Simulation summary

dehydrated amorphous SiO2 with 1.4 free OH groups per nm² and strained, exposed Si atoms, HfCl4 adsorbed on a full inhibitor layer of butanethiol (bound by BuSH → C4H9S* + H*; 0.7 per nm²), 1.45 nm² cell; transition-state theory on r2SCAN+rVV10 (remark: not checked against measurements; one patch of a glass that a learned potential made; the slab has a lower form; with estimated vibrations); Arrhenius E_des for intact molecular desorption at 250 °C: 1.06 eV; log10 of the attempt frequency for molecular desorption in s⁻¹ at 250 °C: 17.7; log10 of the molecular desorption rate constant in s⁻¹ at 150 °C: 5.1; log10 of the molecular desorption rate constant in s⁻¹ at 250 °C: 7.5; log10 of the molecular desorption rate constant in s⁻¹ at 350 °C: 9.1